Relaxed structures from a DFT study of interstitial H near the interface of orthorhombic Hf0.5Zr0.5O2(100) on amorphous Al2O3

They can include metastable forms and reference structures, such as a clean host or a free molecule. Learned potentials proposed many of the starting structures, and made any amorphous part.

A periodic cell (Al108HHf50O362Zr50, net moment 1 μB), relaxed in HSE06:
571
Lattice="11.3553 11.343 0 -11.2586 11.343 0 0 0 24.4208" pbc="T T T"
O -4.108 15.285 0.007
O 7.171 15.327 0.039
O -7.701 8.193 0.118
O 3.647 8.169 0.129
O -3.947 8.691 0.088
O 7.561 8.684 0.117
O -6.823 10.787 0.079
O 4.574 10.753 0.12
O -5.014 12.931 0.096
O 6.288 12.954 0.11
O 1.358 3.452 0.169
O -2.671 6.146 0.17
O 1.422 14.771 0.158
O -6.523 15.831 0.227
O -2.612 17.447 0.174
O -1.547 10.07 0.265
O 4.738 15.806 0.263
O 10.102 10.094 0.383
O -0.13 6.61 0.521
O -9.462 11.028 0.495
O -2.136 13.532 0.535
O 9.066 13.558 0.513
O -0.109 17.831 0.523
O 2.112 11.068 0.671
H 1.208 10.704 0.921
Zr -4.881 11.083 0.942
Zr 6.477 11.127 0.947
Zr 4.173 6.358 1.053
Zr -9.345 13.055 1.132
Zr -2.363 15.573 1.139
Zr 4.197 17.738 1.06
Zr -2.43 4.28 1.151
Zr 2.053 13.127 1.198
Zr -0.144 19.693 1.232
Zr -0.216 8.577 1.261
Hf 1.038 5.176 1.394
Hf 1.124 16.451 1.423
Hf -3.735 7.246 1.5
Hf 3.428 9.681 1.548
Hf -8.052 9.754 1.462
Hf -1.326 11.896 1.539
Hf -5.693 14.374 1.463
Hf 5.637 14.402 1.487
Hf -3.672 18.552 1.512
Hf 9.952 11.977 1.551
O -7.471 13.187 1.791
O 3.892 13.197 1.859
O -3.158 10.993 2.006
O 8.202 10.961 1.979
O -0.655 4.112 2.091
O 1.612 8.661 2.071
O -0.581 15.419 2.091
O 1.599 19.968 2.075
O -5.35 6.212 2.226
O 5.964 6.169 2.232
O -1.865 7.956 2.416
O -1.778 19.269 2.425
O 0.438 1.16 2.484
O 2.799 5.674 2.504
O -6.213 10.228 2.456
O 5.198 10.213 2.519
O 0.542 12.457 2.46
O -3.92 14.744 2.541
O 2.853 16.994 2.527
O 7.391 14.781 2.568
O -7.44 8.011 2.734
O -5.206 12.576 2.713
O 6.148 12.578 2.724
O 1.638 3.419 2.774
O -2.926 5.695 2.799
O 3.94 7.98 2.757
O 1.715 14.733 2.769
O -2.864 17.006 2.8
O -0.735 10.232 2.859
O -0.667 21.636 2.867
O 0.417 6.417 3.14
O 7.151 8.527 3.131
O -4.204 8.57 3.107
O -8.643 10.952 3.126
O 0.455 17.763 3.107
O 2.751 10.888 3.22
O -1.8 13.089 3.219
O 9.475 13.133 3.214
O -6.361 15.31 3.2
O 4.961 15.328 3.227
Zr -2.517 9.651 3.724
Zr 8.832 9.663 3.72
Zr -6.899 11.988 3.731
Zr -0.134 2.918 3.772
Zr 2.143 7.443 3.776
Zr 4.453 11.982 3.776
Zr -0.096 14.225 3.773
Zr 2.177 18.784 3.793
Zr -4.689 5.153 3.865
Zr -4.641 16.467 3.86
Hf 3.084 4.099 4.095
Hf -1.398 6.379 4.067
Hf 5.393 8.644 4.134
Hf -5.972 8.657 4.092
Hf -10.48 10.909 4.105
Hf 0.866 10.878 4.106
Hf -3.659 13.168 4.056
Hf 7.646 13.198 4.088
Hf 3.153 15.44 4.124
Hf -1.352 17.708 4.079
O 7.762 11.123 4.646
O -8.051 13.382 4.626
O 3.28 13.377 4.642
O -1.274 4.351 4.674
O -5.839 6.628 4.707
O 5.505 6.616 4.721
O 0.98 8.858 4.663
O -3.555 11.126 4.652
O -1.206 15.676 4.67
O 1.028 20.218 4.661
O 0.177 1.3 5.122
O 2.451 5.84 5.117
O -2.066 8.107 5.093
O -6.595 10.399 5.117
O 0.253 12.619 5.109
O 2.492 17.179 5.125
O -2.006 19.444 5.095
O 4.746 10.393 5.162
O -4.283 14.866 5.163
O 7.011 14.892 5.182
O 1.34 3.564 5.403
O -3.189 5.842 5.383
O -7.729 8.132 5.388
O 3.6 8.127 5.391
O -0.892 10.374 5.434
O -5.426 12.642 5.375
O 5.895 12.648 5.392
O 1.397 14.895 5.404
O -3.124 17.166 5.387
O -0.857 21.72 5.442
O -0.161 6.584 5.822
O -4.654 8.87 5.798
O 6.678 8.866 5.825
O -9.188 11.107 5.835
O -2.373 13.375 5.816
O 8.92 13.385 5.834
O -6.879 15.649 5.827
O 4.419 15.653 5.847
O -0.096 17.923 5.812
O 2.121 11.091 5.85
Zr -2.539 4.097 6.414
Zr 4.251 6.36 6.409
Zr -0.275 8.634 6.408
Zr -4.78 10.907 6.397
Zr 6.541 10.909 6.415
Zr -9.288 13.144 6.404
Zr 2.024 13.133 6.409
Zr -2.486 15.417 6.411
Zr 4.294 17.717 6.415
Zr -0.229 19.978 6.407
Hf 0.981 5.155 6.723
Hf -3.524 7.43 6.716
Hf -8.034 9.705 6.748
Hf -1.254 11.955 6.719
Hf 10.052 11.967 6.729
Hf -5.745 14.219 6.735
Hf 1.032 16.489 6.726
Hf -3.462 18.754 6.727
Hf 3.292 9.696 6.758
Hf 5.563 14.227 6.753
O -0.706 4.001 7.31
O -5.21 6.276 7.259
O 6.102 6.27 7.264
O 1.556 8.601 7.309
O -2.971 10.838 7.319
O 8.342 10.84 7.333
O -7.459 13.072 7.304
O 3.852 13.069 7.315
O -0.655 15.337 7.308
O 1.6 19.944 7.309
O 0.477 1.123 7.729
O 2.75 5.676 7.705
O 0.523 12.463 7.725
O -3.98 14.759 7.746
O 2.797 17.018 7.708
O -1.764 7.963 7.765
O -6.244 10.212 7.796
O 5.081 10.207 7.819
O 7.328 14.766 7.754
O -1.707 19.298 7.769
O -2.839 5.681 7.989
O -7.394 7.962 8.007
O 3.92 7.96 8.012
O -0.642 10.209 8.035
O -5.1 12.499 8.039
O 6.211 12.503 8.049
O -2.787 17.014 7.996
O -0.592 21.551 8.037
O 1.631 3.398 8.053
O 1.682 14.736 8.059
O 0.404 6.304 8.454
O -4.121 8.53 8.453
O 7.198 8.517 8.465
O -8.598 10.82 8.501
O 2.718 10.819 8.508
O -1.832 13.124 8.478
O 9.478 13.125 8.485
O -6.337 15.333 8.483
O 4.97 15.334 8.495
O 0.452 17.64 8.455
Zr -0.175 2.871 9.05
Zr -4.658 5.164 9.013
Zr 2.144 7.386 9.013
Zr -6.852 11.928 9.048
Zr -0.129 14.208 9.049
Zr -4.613 16.502 9.013
Zr 2.188 18.726 9.013
Zr -2.44 9.716 9.082
Zr 8.869 9.713 9.09
Zr 4.461 11.927 9.061
Hf -10.46 10.813 9.302
Hf 0.85 10.811 9.3
Hf 3.124 4.004 9.368
Hf -1.401 6.394 9.356
Hf -5.903 8.575 9.408
Hf 5.412 8.575 9.415
Hf -3.629 13.191 9.415
Hf 7.682 13.193 9.423
Hf 3.171 15.343 9.376
Hf -1.352 17.732 9.361
O -5.907 6.538 9.834
O 5.402 6.536 9.836
O 0.959 8.812 9.928
O -8.038 13.313 9.949
O 1.006 20.153 9.929
O -1.207 4.373 10.004
O -3.571 11.171 9.981
O 7.738 11.171 9.988
O 3.274 13.312 9.963
O -1.158 15.71 10.007
O 2.477 5.734 10.238
O 2.526 17.075 10.239
O 0.22 1.194 10.295
O 0.272 12.535 10.291
O -4.201 14.932 10.333
O 7.115 14.939 10.328
O -1.99 8.12 10.415
O -1.939 19.458 10.422
O -3.219 5.889 10.545
O -6.546 10.335 10.509
O 4.764 10.336 10.522
O -0.979 10.436 10.632
O 10.326 10.434 10.635
O -3.171 17.227 10.552
O 1.328 3.481 10.721
O -7.762 8.061 10.667
O 3.549 8.062 10.669
O -5.501 12.694 10.717
O 5.81 12.697 10.729
O 1.376 14.822 10.726
O -4.511 8.899 11.009
O 6.803 8.901 11.016
O -0.166 6.618 11.177
O -9.178 10.927 11.196
O 2.127 10.925 11.198
O -2.349 13.366 11.164
O 8.96 13.368 11.167
O -6.875 15.58 11.228
O 4.429 15.576 11.242
O -0.117 17.956 11.183
Zr -9.376 12.902 11.53
Zr 1.927 12.899 11.535
Zr 4.113 6.278 11.642
Zr 4.159 17.62 11.642
Zr -2.676 4.16 11.652
Zr -0.236 8.757 11.65
Zr -4.783 10.861 11.7
Zr 6.528 10.861 11.708
Zr -2.625 15.501 11.655
Zr -0.187 20.097 11.652
Hf 0.804 5.054 11.888
Hf 0.851 16.39 11.898
Hf -3.425 7.416 11.961
Hf -3.373 18.757 11.969
Hf -7.909 9.537 12.119
Hf 3.4 9.537 12.124
Hf -1.248 11.951 12.18
Hf 10.065 11.954 12.181
Hf -5.932 14.069 12.228
Hf 5.358 14.061 12.249
O -5.4 6.846 12.342
O 5.91 6.848 12.345
O -0.852 4.129 12.656
O 2.357 5.931 12.729
O -2.862 10.681 12.71
O 8.447 10.69 12.724
O -0.806 15.467 12.664
O 2.406 17.27 12.732
O 1.512 8.539 12.79
O -7.846 13.328 12.769
O 3.447 13.312 12.791
O 1.56 19.878 12.791
O 0.391 1.648 12.927
O 0.432 12.987 12.928
O -4.157 14.723 12.96
O 7.143 14.714 12.957
O -2.997 5.702 13.096
O -1.631 8.083 13.116
O -0.183 10.354 13.11
O -2.941 17.047 13.106
O -1.578 19.432 13.128
O -0.13 21.698 13.109
O -6.099 9.788 13.187
O 5.211 9.787 13.193
O 6.138 12.245 13.222
O -5.162 12.251 13.209
O -7.49 7.705 13.436
O 3.818 7.704 13.435
O -3.916 8.248 13.834
O 7.393 8.257 13.836
O -1.876 1.975 13.905
Al -0.341 2.986 13.944
O 1.362 3.884 13.909
Al -5.679 7.804 13.894
Al 5.63 7.815 13.893
O -8.436 10.438 13.904
O 2.872 10.439 13.908
O -1.834 13.316 13.911
O 1.405 15.222 13.914
Al 2.108 7.167 14.046
Al -0.296 14.322 13.953
Al 2.156 18.504 14.049
Al -2.641 9.506 14.08
Al 8.669 9.511 14.089
O -6.853 15.153 14.138
Al 2.883 2.914 14.191
Al 1.2 9.918 14.2
Al 2.915 14.237 14.216
O 4.443 15.128 14.161
Al 1.25 21.255 14.196
Al -3.341 14.077 14.363
Al 7.964 14.063 14.356
O 0.307 6.379 14.465
O 0.352 17.717 14.469
Al -3.635 5.738 14.74
Al -1.14 7.353 14.73
Al -1.084 18.704 14.739
O -5.389 6.075 14.789
O 5.931 6.086 14.794
Al -4.874 11.676 14.841
Al 6.433 11.663 14.85
Al -3.576 17.085 14.754
Al -7.097 9.941 15.012
Al 4.204 9.946 15.026
Al 4.471 5.186 15.197
Al 4.508 16.517 15.204
O 1.581 8.429 15.287
O -3.548 10.548 15.254
O 7.764 10.545 15.276
O 1.626 19.768 15.288
O -3.222 4.135 15.406
Al 0.956 4.972 15.401
O 2.752 5.825 15.356
O -1.283 9.049 15.384
O -3.166 15.482 15.43
Al 1.001 16.309 15.407
O 2.795 17.164 15.356
O -1.23 20.403 15.398
O -6.038 8.523 15.498
O 5.266 8.527 15.499
O 7.048 13.144 15.49
O -4.281 13.167 15.484
O -8.93 13.455 15.55
O -0.509 3.874 15.585
O -10.54 10.976 15.634
O 0.759 10.975 15.64
O 2.329 13.457 15.577
O -0.461 15.206 15.598
O -2.396 6.596 15.727
O -2.343 17.955 15.735
O -6.261 11.324 15.802
O 5.047 11.327 15.819
O -8.07 9.925 16.532
O 3.225 9.937 16.54
Al -9.62 12.253 16.497
Al 1.644 12.256 16.539
Al -1.948 3.987 16.649
Al -0.321 9.967 16.577
Al -0.255 21.314 16.586
Al -1.891 15.309 16.678
O 4.438 4.904 16.95
Al 2.245 19.982 16.949
Al -5.206 8.147 17.012
Al 6.11 8.154 17.008
Al 2.187 8.648 16.951
Al -3.134 10.301 16.952
Al 8.193 10.306 16.972
O 4.474 16.238 16.956
O 1.159 5.236 17.218
Al -3.958 13.342 17.18
Al 7.366 13.329 17.185
O 1.2 16.584 17.224
O -2.241 2.327 17.271
O -3.47 8.622 17.326
O 7.845 8.632 17.336
O -2.212 13.66 17.315
O -4.677 6.456 17.428
O -1.533 10.885 17.418
O 9.799 10.906 17.443
O -4.615 17.807 17.428
Al 2.911 5.674 17.466
Al -6.985 11.007 17.491
Al 4.307 11.011 17.505
Al 2.954 17.01 17.483
O 0.445 1.399 17.733
Al -2.764 6.868 17.662
O -4.028 11.639 17.712
Al -2.709 18.226 17.665
O 3.067 7.393 17.774
O 0.688 9.171 17.804
O 7.331 11.642 17.769
O -8.501 11.973 17.845
O 0.446 12.693 17.79
O 3.127 18.73 17.775
O 0.752 20.517 17.805
O -5.965 9.435 17.945
O 5.334 9.429 17.932
O 2.793 11.982 17.87
O -4.834 14.568 17.924
O 6.471 14.558 17.879
Al -5.332 16.213 17.91
Al 5.974 16.194 17.901
O -2.344 5.068 17.98
O -2.269 16.425 17.991
O -0.987 7.134 18.24
Al 10.142 12.547 18.2
Al -1.231 12.501 18.291
O -0.945 18.507 18.256
Al 0.209 5.85 18.593
Al 0.245 17.208 18.592
O 5.067 11.627 19.032
O -6.239 11.686 18.999
Al -9.659 12.432 19.152
Al 1.638 12.425 19.192
O 3.082 5.359 19.291
Al 0.016 8.33 19.289
O 3.132 16.693 19.306
Al 0.074 19.691 19.301
Al -4.428 11.49 19.432
O 1.192 7.008 19.497
Al 6.911 11.452 19.481
O 1.246 18.356 19.479
Al -6.321 9.214 19.628
Al 4.973 9.242 19.617
O 1.641 2.848 19.735
O -3.341 6.774 19.719
O 1.702 14.192 19.746
O -5.433 16.307 19.671
O 5.876 16.267 19.663
O -3.289 18.157 19.723
O -1.144 2.099 19.772
O -0.477 4.725 19.758
Al 3.041 7.258 19.752
O 3.191 9.211 19.843
O -2.478 11.593 19.82
O -1.081 13.505 19.813
O -0.418 16.103 19.789
Al 3.083 18.592 19.763
O -6.328 7.476 19.856
O 4.974 7.5 19.87
O -8.097 9.209 19.853
O -10.822 11.178 19.95
Al -2.287 5.125 19.953
O 0.469 11.192 20.005
Al -2.232 16.498 19.96
O -1.529 8.882 20.076
O 8.777 11.509 20.057
O -1.444 20.251 20.137
Al 3.013 3.896 20.231
Al 3.081 15.225 20.243
O -3.217 3.691 20.314
Al -5.023 6.441 20.33
Al 6.292 6.477 20.345
O -6.849 14.192 20.304
O 4.466 14.166 20.338
O -3.178 15.073 20.317
Al 0.049 3.196 20.405
O 6.389 10.023 20.376
O -4.932 10.076 20.378
Al -6.901 12.444 20.432
O -4.462 12.98 20.389
O 6.826 12.973 20.376
Al 0.125 14.574 20.429
Al -5.024 14.733 20.44
Al -1.156 10.575 20.538
O -8.563 11.897 20.49
O 2.757 11.889 20.535
Al 4.444 12.412 20.474
Al 6.29 14.715 20.476
Al 8.617 13.312 20.649
Al -2.681 13.364 20.633
Al -9.288 10.248 20.733
Al 10.218 10.596 20.662
Al 2.037 10.235 20.784
O 0.771 8.963 20.977
O 0.853 20.285 20.968
Al -2.412 7.662 21.14
Al -2.361 19.049 21.143
O -1.986 5.966 21.567
O -1.948 17.35 21.571
O 3.037 7.194 21.808
O 3.041 18.526 21.805
O 2.482 4.316 21.921
O 2.549 15.634 21.941
O -3.649 8.597 22.007
O 7.754 8.729 22.045
O 5.029 11.647 21.994
O -6.376 11.699 21.972
O 0.182 2.784 22.119
O -4.976 6.218 22.061
Al 6.314 10.31 22.127
Al -5.168 10.365 22.11
O 0.263 14.108 22.132
O -4.832 17.617 22.08
O -1.382 10.582 22.256
O -5.089 14.889 22.258
O 6.239 14.853 22.29
Al 0.258 8.127 22.419
O -8.59 10.128 22.419
O 2.822 10.085 22.436
O 10.296 10.572 22.413
O -2.555 13.423 22.415
O 8.774 13.436 22.421
Al 0.316 19.461 22.413
O 0.478 6.385 22.463
O -6.107 8.897 22.498
O 0.506 17.701 22.454
Al 2.136 5.922 22.642
O 5.321 8.891 22.578
Al 2.162 17.24 22.651
O -1.47 7.997 22.834
Al -7.801 8.571 22.812
Al 3.626 8.55 22.819
Al 1.748 3.028 22.922
Al 1.84 14.309 22.923
O -1.389 19.337 22.909
Al -4.84 7.755 23.07
Al 6.62 7.789 23.126
Al -7.711 11.506 23.154
Al 3.692 11.469 23.172
Al -1.246 6.048 23.313
Al -2.686 9.523 23.328
O -4.018 10.848 23.344
Al -4.047 13.851 23.319
Al -1.201 17.355 23.296
Al -1.129 2.502 23.439
Al 8.861 9.588 23.409
O 7.44 10.877 23.402
O -8.564 13.001 23.402
Al -1.081 13.823 23.424
Al 7.319 13.865 23.381
Al -5.184 16.341 23.405
Al 6.056 16.309 23.409
O 2.814 12.965 23.453
Al -0.248 10.671 23.585
O 0.693 9.176 23.742
O -1.246 4.268 23.806
O -1.208 15.582 23.77
O 0.872 20.292 23.83
Al 0.309 22.039 23.811
O -0.119 12.344 24.117
O -0.16 1.112 24.226
O -5.443 6.647 24.306
O 5.954 6.685 24.341
O 2.458 5.84 24.358
O 2.483 17.186 24.375
